Computed values

formula  space group  functional  remark  ω_max(Γ) [cm⁻¹]
Al7O3(PO4)5  C2  r²SCAN  without LO-TO splitting  1236
Sb2OSeS  #2  HSE06+D3  without LO-TO splitting  642
IrAsS3  #62  HSE06+D3  without LO-TO splitting  423
InGeSiP  #9  r²SCAN+rVV10  without LO-TO splitting  444
K2Li4Lu4O9  #12  HSE  without LO-TO splitting  692
InGa2N3  #9  r²SCANh  without LO-TO splitting  692
YIrSeS2  Pnma  HSE06+D3  without LO-TO splitting  401
MoPO4  #63  r²SCAN+U  without LO-TO splitting  1206